LDA predicts that the (10-10) face of Pb<sub>5</sub>CdS<sub>6</sub> (lead cadmium sulfide) in P-3m1 (3.6 Å thick film) has a calculated electronic band gap of 0.90 eV. HSEsol gives MnCuGa in P-6m2 a calculated electronic band gap of 0.00 eV. LDA predicts that the (0001) face of Fe-Co-Ga compound Fe<sub>4</sub>CoGa<sub>2</sub> in R-3m (11.6 Å thick film) has a calculated electronic band gap of 0.00 eV. PBEsol gives a Ca<sub>2</sub>Sc<sub>2</sub>Sb<sub>2</sub>P(100) slab in I4/mmm (4.8 Å thick film) a calculated electronic band gap of 0.00 eV. LDA predicts that the Mg-Zr-Sn compound MgZr<sub>6</sub>Sn in P-6m2 has a calculated electronic band gap of 0.00 eV. HISS predicts that yttrium(III) selenide in Fddd has a calculated electronic band gap of 2.55 eV. HSE06 predicts that Sr<sub>2</sub>ZnAsBi in Cmc2<sub>1</sub> has a calculated electronic band gap of 0.61 eV. HISS predicts that the (010) face of HgZnSe<sub>2</sub> (mercury zinc selenide) in Cm (10.3 Å thick film) has a calculated electronic band gap of 2.03 eV.